DFT results

[PBEsol] W at the Σ3 (112)[1-10] symmetric tilt grain boundary in fcc Rh, 1.41 solute atoms per nm² (remark: the same calculation in r2SCAN missed its lab check; the solute's site lies off the boundary plane): segregation energy from its most stable site in bulk Rh (negative if bound) (most stable site) = 0.06 eV